{"formula": "clean (110) facet of Mo", "case": "reaction MoCl5 → MoCl5* (between the inhibitors) at a full inhibitor layer of pivalic acid (bound by tBuCOOH → C5H9O* + O* + ½ H2; 2.6 per nm²), supercell area of 1.54 nm²", "xc": "r2SCAN+rVV10", "remark": "not checked against measurements; other bonds change too", "reaction energy (from the separated reactants to the adsorbed products) [eV]": -2.26}
{"formula": "clean (0001) facet of Ru", "case": "reaction [C4H9S]* + CoCp(CO)2 → C5H5* + [C4H9S]Co(CO)2 (CoCp(CO)2 = dicarbonyl(cyclopentadienyl)cobalt) at a full inhibitor layer of butanethiol (bound by BuSH → C4H9S* + ½ H2; 5.7 per nm²), supercell area of 1.57 nm²", "xc": "r2SCAN+rVV10", "remark": "not checked against measurements; other bonds change too", "reaction energy (from the separated reactants to the separated products) [eV]": 2.57}